First-principles data

When WTaSe3S (space group Pm, monoclinic) is calculated with r²SCAN+D3(BJ), the shortest distance from Ta to its first shell of neighbours is 2.435 Å and the longest distance from Ta to its first shell of neighbours is 2.573 Å.
We ran DFT-r2SCAN on Ga8As7Sb (space group P-4m2, tetragonal) (keeping the In8As7Sb lattice) and found that its computed band gap is 0.00 eV.
When Ta2Na2SeS3 (space group P3m1, trigonal) is calculated with SCAN+rVV10, the mean electron effective mass is 0.50 electron masses.
When PbSn2Ta9 (space group C2/m, monoclinic) is calculated with DFT-r2SCAN, the volume is 18.7 Å³ per atom.
We ran DFT (LDA) on AuYTe2 (space group R-3m, rhombohedral) and found that its elastic constant C11 is 43.97 GPa, its elastic constant C12 is 26.05 GPa, its elastic constant C13 is 47.97 GPa, its elastic constant C33 is 180.5 GPa and its elastic constant C44 is -6.37 GPa.
When LaPtCu4 (space group P-6m2) (on the lattice of SrPtCu4) is calculated with TM, the density of states within about 0.2 eV of the Fermi level is 0.493 states/eV per atom.
When NiPd5Ag2 (space group P2/m) is calculated with PET-OMat-S (machine-learned potential), the volume is 15.3 Å³ per atom.
We ran PET-OMat-S+D3(BJ) (machine-learned potential) on Mg3BeSe2Te2 (space group Pmm2, orthorhombic) and found that its lowest optical phonon at the zone centre (negative if imaginary) is 32.53 cm⁻¹.
We ran DFT-PBEsol on Ni3RuSi8 (space group Pm-3m, cubic) and found that its density of states within about 0.4 eV of the Fermi level is 0.243 states/eV per atom.
We ran GLLB-SC on Y2H2TeSe3 (space group Pm, monoclinic) and found that its hole mass (harmonic mean over directions) is 0.493 m_e.
When PtRuMoNb (space group Ama2, orthorhombic) is calculated with DFT-HSE06, the volume is 15.3 Å³ per atom.
We ran DFT (LDA) on AuCsSe (space group Cmcm, orthorhombic) and found that its mean electron effective mass is 0.33 electron masses.
When RbLa2NaTe4 (space group P2/m, monoclinic) is calculated with B3LYP, the volume is 40.5 Å³ per atom.
When Cu8Cr (space group I4/mmm, tetragonal) is calculated with DFT-PBEsol, the density of states within about 0.2 eV of the Fermi level is 0.412 states/eV per atom, the spin polarisation near the Fermi level is 0.87 %, the shear modulus (Hill average) is 56.37 GPa, the Young's modulus (Hill average) is 151.2 GPa, the elastic constant C11 is 258.9 GPa and the elastic constant C12 is 77.40 GPa.
We ran DFT-r2SCAN on Pb4Hg2Se2TeS3 (space group C2) and found that its lowest optical phonon at the zone centre (negative if imaginary) is -36.35 cm⁻¹.
We ran TM on Au2Ge2BiSb (space group Pm, monoclinic) (+1% [001] uniaxial strain) and found that its density of states within about 0.2 eV of the Fermi level is 0.458 states/eV per atom.
We ran DFT-r2SCAN on PtCu3 (space group Pm-3m) and found that its density of states within about 0.2 eV of the Fermi level is 0.452 states/eV per atom, its mean Fermi velocity is 5.937 10⁵ m/s, its Drude plasma energy (mean over directions) is 6.809 eV and its resistivity times mean free path, ρλ (mean over directions) is 8.802 10⁻¹⁶ Ω m².
We ran DFT-r2SCAN on TiIn3Sc3Se8 (space group R-3m, rhombohedral) and found that its formation energy is -1.35 eV per atom.
When YEu4Ba (space group P4/mmm, tetragonal) is calculated with DFT-PBEsol, the lowest optical phonon at the zone centre (negative if imaginary) is 33.83 cm⁻¹.
When SnAu2Sb (space group R-3m, rhombohedral) (+0.75% biaxial strain parallel to (11-20)) is calculated with optB88-vdW, the volume is 24.8 Å³ per atom.
We ran DFT-r2SCAN on GaAl3N4 (space group C2/m) (at 8 GPa) and found that its volume is 8.3 Å³ per atom.
When SnIn2AgAu2 (space group P-4m2, tetragonal) is calculated with PET-OMat-S (machine-learned potential), the bulk modulus is 61 GPa.
When Si2C3 (space group I-4m2, tetragonal) (at p = 10 GPa) is calculated with DFT-r2SCAN, the volume is 9.1 Å³ per atom.
When Sc2Y2Se3S (space group Pm, monoclinic) (-1% biaxial strain parallel to (001)) is calculated with DFT-PBEsol, the density of states within about 0.2 eV of the Fermi level is 0.260 states/eV per atom, the energy relative to the unstrained cell is 1.894 meV/atom and the mean in-plane stress, positive in tension is -1.452 GPa.